Computed values

Na2ZnCoO4 (P2/c) by r2SCAN => maximum on-site magnetic moment 0.84 μB, spontaneous magnetization 0.00 T, energetic preference for ferromagnetism over the lowest-lying alternative ordering -2 meV per magnetic atom
orthorhombic Mn7SbO12As (Imma) by r²SCAN+U (remark: the magnetic order is undecided) => maximum on-site magnetic moment 4.22 μB, spontaneous magnetization 0.23 T, energetic preference for ferromagnetism over the lowest-lying alternative ordering -42 meV per magnetic atom
Mo8TcS15 (P3m1) by r²SCAN+rVV10 => maximum on-site magnetic moment 2.67 μB, spontaneous magnetization 0.00 T, energetic preference for ferromagnetism over the lowest-lying alternative ordering -24 meV per magnetic atom
Sr2GaRuO6 (I4/m) by r2SCAN => maximum on-site magnetic moment 1.53 μB, spontaneous magnetization 0.00 T, energetic preference for ferromagnetism over the lowest-lying alternative ordering -51 meV per magnetic atom
cubic GaTaIr2 (Fm-3m) by r2SCAN => maximum on-site magnetic moment 0.71 μB, spontaneous magnetization 0.34 T, magnitude of the spin polarization at the Fermi level 3 %, energetic preference for ferromagnetism over the lowest-lying alternative ordering 26 meV per magnetic atom
triclinic Re3RuNi2O11F (P-1) by r2SCAN => maximum on-site magnetic moment 1.58 μB, spontaneous magnetization 0.00 T, magnitude of the spin polarization at the Fermi level 0.00 %, energetic preference for ferromagnetism over the lowest-lying alternative ordering -23 meV per magnetic atom
Sc2Ta2W3Re2 (P-3m1) by r²SCAN+rVV10 (remark: the magnetic order is undecided) => maximum on-site magnetic moment 0.87 μB, spontaneous magnetization 0.00 T, magnitude of the spin polarization at the Fermi level 0.00 %, energetic preference for ferromagnetism over the lowest-lying alternative ordering -3 meV per magnetic atom
monoclinic Sn3MnCd3Ag8SiTe12S4 (Pm) by r²SCAN+rVV10 => maximum on-site magnetic moment 4.24 μB, spontaneous magnetization 0.00 T, energetic preference for ferromagnetism over the lowest-lying alternative ordering -7 meV per magnetic atom
trigonal AlMn2C (P-3m1) by r2SCAN => maximum on-site magnetic moment 2.42 μB, spontaneous magnetization 0.00 T, magnitude of the spin polarization at the Fermi level 0.00 %, energetic preference for ferromagnetism over the lowest-lying alternative ordering -14.3 meV per magnetic atom
orthorhombic Ce2Sr6O9 (Cmcm) by r2SCAN (remark: the magnetic order is undecided) => maximum on-site magnetic moment 0.91 μB, spontaneous magnetization 0.08 T, energetic preference for ferromagnetism over the lowest-lying alternative ordering 0.0 meV per magnetic atom
triclinic FeMg11GdSi11O36 (P1) by r2SCAN (remark: the magnetic order is undecided) => maximum on-site magnetic moment 6.80 μB, spontaneous magnetization 0.05 T, energetic preference for ferromagnetism over the lowest-lying alternative ordering -4 meV per magnetic atom
monoclinic Gd2Zr2O7 (gadolinium zirconate) (Cc) by r2SCAN => maximum on-site magnetic moment 6.85 μB, spontaneous magnetization 0.00 T, energetic preference for ferromagnetism over the lowest-lying alternative ordering -3 meV per magnetic atom
triclinic MnCu11La12O36 (P-1) by HSE06 => maximum on-site magnetic moment 2.57 μB, spontaneous magnetization 0.07 T
orthorhombic Ir13Ni3 (Amm2) by r2SCAN => maximum on-site magnetic moment 0.83 μB, spontaneous magnetization 0.00 T, magnitude of the spin polarization at the Fermi level 0.00 %, energetic preference for ferromagnetism over the lowest-lying alternative ordering -8 meV per magnetic atom
Th3P4-type Pa3As4 by r2SCAN => maximum on-site magnetic moment 0.73 μB, spontaneous magnetization 0.21 T, magnitude of the spin polarization at the Fermi level 87 %, energetic preference for ferromagnetism over the lowest-lying alternative ordering 6 meV per magnetic atom
Fe2Si (P-3m1) by r2SCAN => maximum on-site magnetic moment 2.83 μB, spontaneous magnetization 0.00 T, magnitude of the spin polarization at the Fermi level 0.00 %, energetic preference for ferromagnetism over the lowest-lying alternative ordering -27 meV per magnetic atom
hexagonal AlIrThH2 (P63/mmc) by r2SCAN => maximum on-site magnetic moment 0.06 μB, spontaneous magnetization 0.07 T, magnitude of the spin polarization at the Fermi level 45 %
triclinic Mo6RhLi11O24 (P1) by HSE06 (remark: the magnetic order is undecided) => maximum on-site magnetic moment 1.32 μB, spontaneous magnetization 0.04 T
Ni3Pt2 (P-1) by r2SCAN => maximum on-site magnetic moment 0.95 μB, spontaneous magnetization 0.59 T, magnitude of the spin polarization at the Fermi level 66 %, energetic preference for ferromagnetism over the lowest-lying alternative ordering 29 meV per magnetic atom
triclinic Sn6AlIn11Zn5MnSb24 (P1) by r²SCAN+rVV10 => maximum on-site magnetic moment 4.27 μB, spontaneous magnetization 0.00 T, energetic preference for ferromagnetism over the lowest-lying alternative ordering -4 meV per magnetic atom
PuB6O12 (R-3) by r²SCAN+rVV10 (remark: the magnetic order is undecided) => maximum on-site magnetic moment 2.10 μB, spontaneous magnetization 0.10 T, energetic preference for ferromagnetism over the lowest-lying alternative ordering 0.0 meV per magnetic atom
triclinic VFeSi22O48 (P1) by r2SCAN (remark: the magnetic order is undecided) => maximum on-site magnetic moment 3.66 μB, spontaneous magnetization 0.06 T, energetic preference for ferromagnetism over the lowest-lying alternative ordering 0.0 meV per magnetic atom
tetragonal Ta4Hf3ScBa8O24 (P4/mmm) by r2SCAN (remark: the magnetic order is undecided) => maximum on-site magnetic moment 0.08 μB, spontaneous magnetization 0.02 T, magnitude of the spin polarization at the Fermi level 9 %, energetic preference for ferromagnetism over the lowest-lying alternative ordering 2 meV per magnetic atom
Ti3Sn8TaO16 (C222) by r²SCAN+U => maximum on-site magnetic moment 0.65 μB, spontaneous magnetization 0.00 T, energetic preference for ferromagnetism over the lowest-lying alternative ordering -8.7 meV per magnetic atom